DFT results

formula; symmetry; method; computed energy band gap [eV]
orthorhombic LaFeO3; Imma, No. 74; PBEsol; 0.41